DFT results

HSE06 predicts that Mg incorporated on the Si sublattice ($\mathrm{Mg_{Si}}$) in 4H-carborundum [P6$_{3}$mc] (4H polytype, charge -1, spin 1/2, on the quasi-cubic site of Si, about Cs symmetry, nucleus: C with 3 Si at 1.82 to 1.83 Å and 1 Mg at 2.08 Å, 3.45 Å from the atom with the most spin, mean of 2 alike) has a principal ¹³C hyperfine coupling constant of smallest magnitude of -0.55 MHz, an A(¹³C) principal value (second largest in magnitude) of -0.74 MHz, a ¹³C hyperfine principal value A$_{zz}$ (largest in magnitude) of 19.5 MHz and a core-polarization contribution to the ¹³C isotropic hyperfine coupling constant of -7.59 MHz.